Computed values

diamond (carbon), Ge–C defect pair (Ge_C–C_i), charge +1, C1 but nearly Cs symmetry, local vibrational mode: the 3rd highest of 3 found about its light atoms, mostly of atoms other than the defect's C
functional: RPBE at r2SCAN's lattice
harmonic wavenumber: 1472 cm-1

hydroxylated α-Al2O3(0001) (15.3 bridging OH/nm²), band of the O-H stretch of OH bonded to Mo (one mode per cell) at the reacting site after the step O-MoCl4* + H2O → O-MoCl3(OH)* + HCl (earlier: MoCl5 binds at O-H and loses Cl as HCl), 1.4 nm² cell
functional: rev-vdW-DF2
remark: such values missed their lab check in r2SCAN+rVV10; the product may have lower forms
harmonic wavenumber: 3555 cm-1

c-boron arsenide, C–C defect pair (CAs–CAs), charge 0, Cs symmetry, local vibrational mode: the 12th highest of 12 found about its light atoms, in a phonon gap
functional: r²SCAN
remark: its lab check passed, but had no case like this; the structure may be metastable in r2SCAN; a nearby empty level may soften the modes too much; further local modes may be missing
harmonic wavenumber: 370 cm-1
harmonic LVM frequency ω of the doubly ¹³C-labeled defect (both ¹²C replaced): 366 cm-1
ω_harm (¹¹B → ¹⁰B at one B site 1.59 Å from the defect C): 377 cm-1

alpha-germanium, S–O defect pair (S_Ge–O_i), at the measured lattice, charge +2, Cs symmetry, local vibrational mode: the highest of 3, an asymmetric Ge-O-Ge stretch
functional: RPBE
harmonic mode frequency ω (64-site supercell, Brillouin zone sampled at one point): 791 cm-1

amorphous InGaZnO4 with 6.9 OH per nm², band of the O-H stretch of OH bonded to Ga (one mode per cell) at the reacting site after the step O-MoO2Cl* + H2O → O-MoO2(OH)* + HCl (earlier: MoO2Cl2 binds at O-H and loses Cl as HCl), 1.2 nm² cell
functional: r2SCAN+rVV10
remark: such values missed their lab check in r2SCAN+rVV10; one small patch, and a learned potential made the glass; the product may have lower forms
harmonic wavenumber: 3805 cm-1
anharmonic frequency (Morse estimate): 3619 cm-1
harmonic wavenumber ν̃ of the deuterated analogue (D instead of H): 2770 cm-1

otherwise hydrogen-saturated 2×1 silicon (001) surface, band of the bend of GeH bonded to Ge and two Si (2 modes per cell) at the reacting site after the step Ge2H6(g) → Ge2H5* + H* (at the two atoms of one dimer (bare Ge and bare Ge)), 2.4 nm² cell
functional: GGA-PBEsol
remark: the product may have lower forms
harmonic vibrational frequency (intensity-weighted average): 540 cm-1

zinc-blende cadmium telluride (F-43m), P–vacancy defect pair (PTe–VTe), charge +1, Cs symmetry, local vibrational mode: the 3rd highest of 4 found about its light atoms, mainly a stretch of Cd-P
functional: HSE06 at r2SCAN's lattice
harmonic mode frequency ω (64-site supercell, Brillouin zone sampled at one point): 281 cm-1

zinc-blende ZnS(110) with 1 ML of H2S (one per surface Zn), one-third dissociated into SH and H, band of the rock of SH2 bonded to Zn (mixed with the wag of SH2 bonded to Zn; 3 modes per cell) at the reacting site before the step S-H* + SiMe3(NMe2) → S-SiMe3* + HNMe2, 1.2 nm² cell
functional: r2SCAN+rVV10
harmonic vibrational frequency (intensity-weighted average): 603 cm-1
harmonic wavenumber ν̃ of the deuterated analogue (D instead of H): 430 cm-1

CuAu-I ordered In0.5Ga0.5As (P-4m2), Si–H defect pair (Si_In–H_i), In and Ga in alternate (001) planes (the real alloy is mostly random), charge 0, Cs symmetry, local vibrational mode: the 2nd highest of 5, a bend or wag of H across its bond to Si
functional: HSE06 at r2SCAN's lattice
harmonic mode frequency ω (64-site supercell, Brillouin zone sampled at one point): 898 cm-1

α-cristobalite SiO2(101) with 4.9 single silanols per nm², band of the bend of OH bonded to Si (mixed with the Si-O stretch of OH bonded to Si; the higher in wavenumber of 2 such; one mode per cell) at the reacting site after the step O-SiMe3* + ZrCl4 → O-ZrCl3* + SiMe3Cl (earlier: SiMe3(NMe2) binds at O-H and loses NMe2 as HNMe2), 1.6 nm² cell
functional: r2SCAN+rVV10
remark: such values missed their lab check in r2SCAN+rVV10; the product may have lower forms
harmonic wavenumber: 915 cm-1

clean Ir(111) surface, band of the symmetric Pt-C stretch of CH3 bonded to Pt (one mode per cell) at the reacting site after the step Pt(MeCp)Me3 → Pt(MeCp)Me2* + Me*, 1.0 nm² cell
functional: GGA-PBEsol
remark: such values missed their lab check in r2SCAN+rVV10; other bonds also changed, which the equation doesn't show; the product may have lower forms
harmonic wavenumber: 520 cm-1

clean (010) surface of the β polymorph of Ga2O3, band of the Si-O stretch of O bonded to two Ga and Si (one mode per cell) at the reacting site after the step SiMe3(NMe2) → SiMe3* + NMe2*, 1.4 nm² cell
functional: rev-vdW-DF2
remark: such values missed their lab check in r2SCAN+rVV10; the product may have lower forms
harmonic wavenumber: 750 cm-1

monoclinic zirconium dioxide, N–N defect pair (NO–NO), charge +1, at a 3-fold site of O, C1 symmetry, local vibrational mode: the only one, mainly a stretch of N-N
functional: HSE06 at r2SCAN's lattice
remark: its lab check passed, but had no case like this
harmonic wavenumber: 1194 cm-1

zinc-blende gallium antimonide (F-43m), Be-on-Ga substitution (BeGa), charge -1, Td symmetry, local vibrational mode: the only one, 3-fold degenerate
functional: RPBE at r2SCAN's lattice
harmonic mode frequency ω (64-site supercell, Brillouin zone sampled at one point): 440 cm-1

cubic yttria (Ia-3), H–O defect pair (H_i–O_i), charge -1, C1 symmetry, local vibrational mode: the 2nd highest of 5, a bend or wag of H across its bond to O
functional: RPBE at r2SCAN's lattice
harmonic wavenumber: 1656 cm-1

zinc-blende indium phosphide (F-43m), antisite P on the In sublattice (PIn), charge +1, Td symmetry, local vibrational mode: the 4th highest of 4, 3-fold degenerate, in a phonon gap
functional: r²SCAN
remark: its lab check passed, but had no case like this; the structure changed as it relaxed; the cell may be too small
harmonic wavenumber: 228 cm-1